Formula & Symmetry & Case & Functional & Remark & Result \\
\hline
AlW$_7$ & Cmmm & - & PBEsol & - & minimum optical phonon frequency ω$_{min}$ at the Γ point (imaginary modes negative) -59.28 cm^-1 \\
Pb$_2$FeTa$_6$O$_{18}$ & Cm & - & PBE+U & - & ΔH$_f$ -2.94 eV atom⁻¹ \\
rhombohedral BaTiO$_3$ & - & -1.6% uniaxial deformation along [0001] & GLLB-SC & doubtful & hole eff. mass (directional harmonic avg.) 1.492 m_0 \\
Be$_3$CdO$_4$ & I$\bar{4}$2m & - & PBE & - & c$_{33}$ 201.4 GPa; c$_{44}$ 101.5 GPa; polycrystalline Poisson's ratio ν (Hill average) 0.295; speed of sound (longitudinal, polycrystalline) 7.604 km s⁻¹; transverse elastic wave velocity in the polycrystal 4.100 km s⁻¹; θ$_D$ from the mean sound velocity 656.2 K \\